Simulation summary

Task: estimate the MACE-MPA-0 (machine-learned potential) result for WTaCN in Pmm2, #25.
Answer: atomic volume 10.6 Å3/atom

Task: estimate the TPSS result for SrTi₃O₆ (strontium titanium oxide) in R32, #155.
Answer: density of states N(E) averaged over approximately EF ± 0.2 eV 0.452 states/eV per atom, spin polarisation of the electronic states near the Fermi level 94.35 % and highest spin magnetic moment among all atomic sites 1.063 Bohr magnetons

Task: estimate the DFT (PBE) result for Ni₃AgCu₂Sn₂ intermetallic in Cmmm, #65 ((100) biaxial strain, ε = +0.8%).
Answer: longest Sn–X distance (X = first-shell neighbor) 2.922 Å and lattice strain perpendicular to the (100) planes -1.058 %

Task: estimate the PET-OMAD-S (machine-learned potential) result for ordered HgSe₀.₄Te₀.₆ in I4̄m2, #119.
Answer: B0 44 GPa